formula	case	theory	remark	E$_{vac}$ − E$_{VBM}$ [eV]
MoSSe	two-dimensional structure	DFT-PBE	doubtful	6.0
molybdenum disulfide (MoS$_{2}$)	two-dimensional structure, ε$_{biax}$ = +1% in plane	DFT-HSE06	-	6.4